Computed values

crystal & symmetry & case & functional & remark & result \\
\hline
ScInAl2N4 & R-3m & - & hybrid DFT (HSE06) & - & computed minimum direct band gap 3.618 eV \\
L10 ZnPt & P4/mmm, No. 123 & fixed MnPt cell & SCAN & - & density of states within about 0.4 eV of the Fermi energy 0.236 states/eV per atom \\
Ag$_2$ZnSn & I$\bar{4}$m2, No. 119 & - & MACE-MPA-0 (machine-learned potential) & - & frequency of the lowest Γ-point optical mode (negative values denote imaginary frequencies) 60.08 1/cm \\
Mg2Si2P3Sb & C2 & - & DFT (r2SCAN) & - & V/N 22.8 Å3/atom \\
Al$_3$As$_2$Bi & Imm2, No. 44 & - & MACE-MPA-0+D3(BJ) (machine-learned potential) & without LO-TO splitting & highest phonon wavenumber at q = 0 (without LO–TO splitting) 345 1/cm \\
nickel perrhenate (NiRe$_2$O$_8$) & P$\bar{3}$m1, No. 164 & +3% biaxial (0001) strain at constant perpendicular cell length & rVV10 & - & frequency of the lowest Γ-point optical mode (negative values denote imaginary frequencies) 30.84 1/cm \\
Ga3Al2Bi3Sb2 & C2 & - & DFT (r2SCAN) & - & frequency of the lowest Γ-point optical mode (negative values denote imaginary frequencies) 54.41 1/cm \\
Co$_2$ZnSn & Fm$\bar{3}$m, No. 225 & +0.8% (110) biaxial strain & DFT (PBEsol) & - & V/N 13.0 Å3/atom \\